Calculated properties

a 5-layer stack of WS2 in AbA BcB CbC BcB CbC stacking, sites lettered from the bottom, anions in capitals
functional: rev-vdW-DF2
remark: not checked against measurements
VBM relative to the vacuum level above: -5.374 eV
vacuum-aligned CBM (top-side vacuum reference): -4.311 eV

a parallel bilayer of WSe2 in AbA BcB stacking, under a vertical pressure of 8 GPa, sites lettered from the bottom, anions in capitals
functional: DFT-LDA
remark: not checked against measurements
VBM relative to the vacuum level above: -4.797 eV
vacuum-aligned CBM (top-side vacuum reference): -3.984 eV

R-type BN homobilayer with Ab Bc stacking, at +1% biaxial strain, sites lettered from the bottom, anions in capitals
functional: DFT-LDA
remark: not checked against measurements
VBM relative to the vacuum level above: -6.019 eV
vacuum-aligned CBM (top-side vacuum reference): -1.750 eV